We ran GFN1-xTB (tight binding) on Pt7Ga intermetallic (Fm-3m, No. 225) and found that its volume per atom is 17 Å³ per atom. When ordered TiSi0.75Ge0.25 (C2/m, No. 12) is calculated with PBEsol, the computed Eg is 0.0 eV.